First-principles data

alpha-quartz silicon dioxide (P3$_{2}$21), Cr-for-Si substitution, -2 charge state, S = 2, near-C2 symmetry by r2SCAN on HSE06 geometries -> net spin magnetization summed over all Cr sites 3.63 electrons, net spin magnetization summed over all O sites 0.34 electrons, net spin magnetization summed over all Si sites 0.03 electrons
amorphous InGaZnO$_{4}$ generated with a cooling rate of 3 K/ps, O atom (neighbours Ga at 1.90 Å (which has 4 O), Ga at 1.90 Å (4 O), Ga at 1.98 Å (4 O)), pristine, quenched model 3, 1 eV broadening, energies calibrated against the measured ZnO peak by r2SCAN with a full core hole (remark: not checked against measurements; a learned potential made the glass) -> peak absorption cross section at the oxygen K edge (1st peak out of 2) 1.14 Mb, oxygen K-edge photoabsorption cross section at peak 2 of 2 1.00 Mb
bare Ru(0001), reaction HfCp(NMe2)3 → C11H22HfN3* + H* (by C-H scission; HfCp(NMe2)3 = (cyclopentadienyl)tris(dimethylamido)hafnium) at a full inhibitor layer of butylphosphonic acid (bound by BuPO3H2 → PC4H10O3* + ½ H2; 5.7 per nm²), 1.57 nm² cell by rev-vdW-DF2//r2SCAN+rVV10 (remark: not checked against measurements; a surface atom is drawn up, over an unknown barrier; from a constrained structure, not a true saddle; the reference layer relaxed to a lower form) -> TS energy relative to separated reactants 8.09 eV, activation barrier from the adsorbed state 8.66 eV, shift of the transition-state energy by the inhibitor, inhibited less uninhibited surface, each at its best site 10.42 eV
monoclinic hafnium dioxide, Cd-for-Hf substitution by DD-RSH-CAM -> shortest Cd–O bond length, q = +2 2.13 Å, displacement of Cd from the lattice site in charge state +2 0.28 Å, shortest Cd–O bond length, q = +1 2.20 Å, displacement of Cd from the lattice site in charge state +1 0.31 Å, shortest Cd–O bond length, q = 0 2.16 Å, displacement of Cd from the lattice site in charge state 0 0.20 Å
the reaction Al(CH3)2* → Al(CH3)* + CH3* on Al-terminated θ-CuAl2(001) by rev-vdW-DF2 (remark: this method puts whole depositions too far uphill) -> ΔE$_{r}$ (each adsorbed species calculated separately) -0.16 eV
loss of one O atom from adsorbed MoO$_{2}$Cl$_{2}$ to the Mo(110) surface, leaving MoOCl$_{2}$* and O*, at a silicon precoverage of 10.7 atoms per nm², periodic surface cell of 1.12 square nanometres by harmonic transition-state theory on rev-vdW-DF2 (remark: this method missed its lab check on clean surfaces' barriers; the barrier may be too high, as the path starts above the reactants' lowest state; the saddle has no imaginary mode on a rigid slab; the surface itself rearranges; may be too fast, as any rise to the separated fragments isn't counted) -> log10 of the fraction of gas-phase collisions with the surface that lead to reaction at 300 °C 0.0
one Bi atom on free-standing monolayer 1T-PtSe2 with one Pt vacancy by rev-vdW-DF2 on r2SCAN+rVV10 geometries (remark: the same calculation in r2SCAN+rVV10 missed its lab check) -> transition-state energy relative to the isolated atom, for passage through the sheet -0.81 eV, energy relative to an adatom on the pristine sheet at the transition state for passing through 0.27 eV
the gas-phase dissociative ionization e⁻ + HfCl4(C2H4) → HfCl3(C2H4)⁺ + Cl + 2 e⁻ by B2GP-PLYP-D3(BJ)//ωB97X-D3(BJ) (remark: not checked against measurements) -> reaction threshold energy from thermochemistry at 0 K 11.25 eV
H-Si(110) surface with each top Si atom singly terminated, etch step (*Si)(*SiH)2SiF + HF(g) → (*Si)(*SiH)SiF2 + *SiH2 (HF breaking the Si-Si chain bond), lateral cell size: 1.25 nm² by transition-state theory on r2SCAN+rVV10 (remark: this method missed its lab check on barriers) -> log₁₀ of the barrier-crossing rate (s⁻¹ per free site) from the gas phase at 25 °C and 1 Torr -21.1, log₁₀ of the barrier-crossing rate (s⁻¹ per free site) from the gas phase at 250 °C and 1 Torr -10.8, log₁₀ of the barrier-crossing rate (s⁻¹ per free site) from the gas phase at 600 °C and 1 Torr -5.1, log10 of the rate constant in s⁻¹ for reaction from the adsorbed state at 25 °C -16.4, log10 of the rate constant in s⁻¹ for reaction from the adsorbed state at 250 °C -4.2, log10 of the rate constant in s⁻¹ for reaction from the adsorbed state at 600 °C 2.2
4H-SiC(0001):H, reaction AlCH3(g) + H* → AlH(CH3)* (insertion in a surface bond) at a surface Si atom, 0.98 nm² simulation cell by ωB97M-V//r2SCAN+rVV10 (remark: not checked against measurements) -> adsorption energy of the reactant before it reacts (negative values mean binding) -0.25 eV, E(product) − E(separated reactants) -1.21 eV
Ga substituting for one Cu atom at a depth of 2.5 Å in Cu(110) by rev-vdW-DF2 (remark: this method missed its lab check on pure metals) -> formation energy of substitutional Ga at the Cu site relative to GaH$_{3}$(g) − 3/2 H$_{2}$(g) and Cu(s) -1.84 eV, segregation energy relative to the equivalent site 3.7 Å below the surface (negative if this site is favored) -0.01 eV